{"formula": "triclinic As3Ge5Pt8Se8(0 0 1)", "sg": "P1, #1", "xc": "the study of adsorption in HSE06+D4 (starting from r2SCAN's structures)", "remark": "on one of two sides that nearly tie", "H adsorption energy (HSE06+D4) [eV]": -0.33, "S adsorption energy (HSE06+D4) [eV]": 0.55, "E_ads(H) − E_ads(S) (HSE06+D4) [eV]": -0.88}
{"formula": "pyrite-type N2Pt(1 0 0)", "xc": "the study of adsorption in HSE06+D4 (starting from r2SCAN's structures)", "remark": "at this coverage", "H adsorption energy (HSE06+D4) [eV]": 0.26}
{"formula": "orthorhombic Bi2GeO5(3 1 0)", "sg": "Cmc21, #36", "case": "slab: large", "xc": "the study of adsorption in HSE06+D4 (starting from r2SCAN's structures)", "H adsorption energy (HSE06+D4) [eV]": -0.49}
{"formula": "rhombohedral AuInPd3Zn3(01-18)", "sg": "R3m, #160", "xc": "the study of adsorption in HSE06+D4 (starting from r2SCAN's structures)", "remark": "on one of two sides that nearly tie", "H adsorption energy (HSE06+D4) [eV]": -0.46, "adsorption energy E_ads of CO calculated using HSE06 with the D4 dispersion correction [eV]": -1.16, "HSE06-D4 adsorption energy of H relative to that of CO [eV]": 0.70}